Formula  System  Method  Remark  Transition level above valence band of Ge (+1/-1) [eV]  Transition level below conduction band of Ge (+1/-1) [eV]  Transition level above valence band of amorphous GeO2 (+1/-1) [eV]  Transition level below conduction band of amorphous GeO2 (+1/-1) [eV]
H_i in the interfacial region of GeO2 on Ge(111)  site in a-GeO2 at 2.2 Å from interface no. 1, coordinated by 1 O in the +1 state and by 1 O in the -1 state  HSE06 hybrid DFT  one site in one model; the H stays a proton, with its electrons on the stack's own atoms; this method missed its lab check  0.64  0.03  4.00  1.18